DFT results

* La5YO9 (space group P3m1), neutral La vacancy (site 5 of 5), 45-atom cell: DFT (PBE) net spin moment of the cell 3 μB, largest spin moment on one atom 0.256 μB
* BaClK3Se2 (space group P4/mmm), I dopant on a Cl site, 1 in 4: DFT (PBEsol) substitution energy 1.0 eV